First-principles data

Q: What does r2SCAN+rVV10 give for 4H-SiC(000-1), with one H on each top C atom, after adsorbing 6.1 H per nm² (0.98 nm² cell) (remark: a rebuilt layer, which a real surface needn't reach; on the hexagonally stacked one of this polytype's two terraces)?
A: The Q_Bader (mean) of added H bound to 1 Si is -0.70 e and the d_H-Si (avg.), added H bound to 1 Si is 1.488 Å.

Task: estimate the PBEsol ΔSCF on r2SCAN+rVV10 geometries result for an O atom (in C6H14O2Ti; bonded to C and Ti; one of 2 alike) of the adsorbed product of the step O-H* + O-Ti(OiPr)3* → (O)2Ti(OiPr)2* + iPrOH (earlier: Ti(OiPr)4 binds at O-H and loses OiPr as iPrOH) on amorphous InGaZnO4 surface with OH at an areal density of 6.9 nm⁻² (areal coverage of 0.86 per square nanometer) (remark: not checked against measurements; one small patch, and a learned potential made the glass; the surface is metastable, as it has a lower form; the product may have lower forms).
Answer: O 1s XPS binding-energy shift w.r.t. O bonded to C and Ti in gas-phase Ti[OCH(CH3)2]4 -0.59 eV